* hydrogen interstitial (H_i) in a-In-Ga-Zn-O with In:Ga:Zn = 1:2:1, per-site values, averaged: HSE06 (relaxed in HSE06) (remark: a learned potential made the glass; not checked against measurements; the RPA puts such levels lower in energy) transition level below conduction band (+1/-1, counting only the hydride at -1) -0.62 eV
* one N atom replacing one O atom in amorphous In-Ga-Zn oxide (In:Ga:Zn atomic ratio 1:4:1), on the O site with neighbors Zn (1.96 Å), Zn (1.98 Å), Ga (2.02 Å) and In (2.17 Å) in the pristine host: HISS (remark: a learned potential made the glass; not checked against measurements, and a related check on crystals missed; a single hole may be bound too weakly; one site in one model; includes a lasting rearrangement of the glass) transition level below conduction band (+1/0) 1.14 eV, transition level above valence band (+1/0) 2.79 eV